First-principles data

Compound	Space group	Theory	Field gradient Vzz (Ir) [×10²¹ V/m²]	Field gradient's asymmetry (Ir)
Nb14RuIr	Cmmm	r2SCAN	20.0	0.38